Simulation summary

Crystal	Symmetry	System	Functional	Remark	Result
Ga<sub>3</sub>Al<sub>2</sub>P<sub>5</sub>	#8	-2% uniaxial deformation along [100]	SevenNet-0 (machine-learned potential)	-	energy difference ΔE with respect to the unstrained lattice 2.354 meV atom⁻¹; uniaxial stress (tension positive) -1.823 GPa
Ga<sub>3</sub>Al<sub>5</sub>N<sub>3</sub>As<sub>5</sub>	#8	+1.5% (100) biaxial strain	DFT-PBEsol	-	energy difference ΔE with respect to the unstrained lattice 3.544 meV atom⁻¹; average of the two in-plane principal stresses (tension taken as positive) 2.063 GPa
15R-silicon carbide	-	+1% biaxial (0001) strain at constant perpendicular cell length	MEAM (force field)	-	energy difference ΔE with respect to the unstrained lattice 3.941 meV atom⁻¹; average of the two in-plane principal stresses (tension taken as positive) 5.995 GPa
W<sub>3</sub>MoO<sub>12</sub>	#25	-0.8% (001) biaxial strain	WC	-	energy difference ΔE with respect to the unstrained lattice 2.434 meV atom⁻¹; average of the two in-plane principal stresses (tension taken as positive) -3.603 GPa
orthorhombic tridymite (silica)	#20	+2% biaxial (001) strain at constant perpendicular cell length	PET-MAD-S 1.6 (machine-learned potential)	-	energy difference ΔE with respect to the unstrained lattice 2.240 meV atom⁻¹; average of the two in-plane principal stresses (tension taken as positive) 1.321 GPa
WCrO<sub>6</sub>	-	nanosheet, isotropic in-plane strain of +3%	DFT-PBE	-	energy difference ΔE with respect to the unstrained lattice 7.880 meV atom⁻¹; avg. in-plane σ<sub>2D</sub> (tension > 0) 2.546 N/m
PbB<sub>2</sub>GeO<sub>6</sub>	#148	-1% (0001) biaxial strain	CHGNet 0.3.0 (machine-learned potential)	-	energy difference ΔE with respect to the unstrained lattice 1.780 meV atom⁻¹; average of the two in-plane principal stresses (tension taken as positive) -2.384 GPa
Co2Pd	P-3m1	+1.5% uniaxial strain along [0001]	PET-OMat-S (machine-learned potential)	-	energy difference ΔE with respect to the unstrained lattice 2.532 meV atom⁻¹; uniaxial stress (tension positive) 4.235 GPa
SnGeSe<sub>4</sub>	-	nanosheet, isotropic in-plane strain of -1.2%	DFT-PBEsol	-	energy difference ΔE with respect to the unstrained lattice 3.560 meV atom⁻¹; avg. in-plane σ<sub>2D</sub> (tension > 0) -1.168 N/m
Ti<sub>2</sub>C (dititanium carbide)	#227	-3% biaxial (001) strain at constant perpendicular cell length	GFN1-xTB (tight binding)	-	energy difference ΔE with respect to the unstrained lattice 34.65 meV atom⁻¹; average of the two in-plane principal stresses (tension taken as positive) -16.07 GPa
MoP	P63/mmc	-3% uniaxial strain along [1-100]	DFT-PBEsol	-	energy difference ΔE with respect to the unstrained lattice 11.59 meV atom⁻¹; uniaxial stress (tension positive) -8.800 GPa
β′-molybdenum(VI) oxide	#14	+1% biaxial (001) strain at constant perpendicular cell length	MACE-MPA-0 (machine-learned potential)	doubtful	energy difference ΔE with respect to the unstrained lattice 0.711 meV atom⁻¹; average of the two in-plane principal stresses (tension taken as positive) 0.677 GPa
Ge<sub>3</sub>Sn<sub>2</sub>SiN<sub>8</sub>	#6	+3% uniaxial deformation along [100]	PET-OMat-S (machine-learned potential)	-	energy difference ΔE with respect to the unstrained lattice 5.847 meV atom⁻¹; uniaxial stress (tension positive) 4.703 GPa
Al3GaBi4	P-43m	+1% biaxial strain in the (001) plane, other dimensions held	DFT-PBEsol	-	energy difference ΔE with respect to the unstrained lattice 1.649 meV atom⁻¹; average of the two in-plane principal stresses (tension taken as positive) 0.916 GPa
InGa<sub>6</sub>Sb<sub>7</sub>	#44	-0.75% uniaxial deformation along [010]	MACE-MPA-0 (machine-learned potential)	-	energy difference ΔE with respect to the unstrained lattice 0.352 meV atom⁻¹; uniaxial stress (tension positive) -0.494 GPa
VOCl	-	sheet, -2% biaxial strain in its plane	SevenNet-l3i5 (machine-learned potential)	-	energy difference ΔE with respect to the unstrained lattice 6.863 meV atom⁻¹; avg. in-plane σ<sub>2D</sub> (tension > 0) -2.614 N/m
RuO<sub>4</sub> (ruthenium tetroxide)	#15	+1.5% (100) biaxial strain	rev-vdW-DF2	-	energy difference ΔE with respect to the unstrained lattice -0.002 meV atom⁻¹; average of the two in-plane principal stresses (tension taken as positive) 0.312 GPa
ZrSnS<sub>4</sub>	-	nanosheet, in-plane uniaxial ε = +3%, ⊥ shortest lattice translation	DFT-PBEsol	-	energy difference ΔE with respect to the unstrained lattice 5.655 meV atom⁻¹; 2D uniaxial stress σ (positive in tension) 1.586 N/m
Sn<sub>2</sub>S<sub>3</sub>Se	#26	+2.4% uniaxial deformation along [010]	SevenNet-l3i5+D3(BJ) (machine-learned potential)	-	energy difference ΔE with respect to the unstrained lattice 3.625 meV atom⁻¹; uniaxial stress (tension positive) 1.984 GPa
Al<sub>2</sub>O<sub>3</sub> (aluminum oxide)	#160	+1.5% uniaxial deformation along [11-20]	DFT-PBE	-	energy difference ΔE with respect to the unstrained lattice 1.429 meV atom⁻¹; uniaxial stress (tension positive) 3.420 GPa
Ti2W2AlC3	P3m1	-1% uniaxial strain along [0001]	PET-OMAD-S (machine-learned potential)	-	energy difference ΔE with respect to the unstrained lattice 1.038 meV atom⁻¹; uniaxial stress (tension positive) -2.803 GPa
Al2PBi	R-3m	-1.2% biaxial strain in the (0001) plane	DFT-PBE	doubtful: it includes the strain energy of another functional's geometry	energy difference ΔE with respect to the unstrained lattice 5.139 meV atom⁻¹
HfPtS<sub>4</sub>	#10	+1% (100) biaxial strain	PBE+D3(BJ)	-	energy difference ΔE with respect to the unstrained lattice 1.634 meV atom⁻¹; average of the two in-plane principal stresses (tension taken as positive) 1.430 GPa
Co<sub>3</sub>Ni<sub>3</sub>Cd<sub>2</sub>C<sub>2</sub>	#99	+0.5% (110) biaxial strain	DFT (LDA)	doubtful	energy difference ΔE with respect to the unstrained lattice 0.695 meV atom⁻¹; average of the two in-plane principal stresses (tension taken as positive) 1.995 GPa